Simulation summary

Compound  System  Functional  ⟨r(B–O_lig)⟩ [Å]  ⟨r(B–O$_{OH}$)⟩ [Å]  Number of hydrogen bonds accepted from the solute by outer-shell water molecules  Hydrogen-bond number N$_{HB}$ (donor: outer waters, acceptor: solute)
aqueous [B(HO2)2(OH)2]⁻  tetrahedral, singlet, ligand bound by 2 O, protonated at O ×2; ligand, in any protonation state: peroxide  B3LYP-D4/C-PCM with 12 explicit outer waters  1.495  1.456  4  8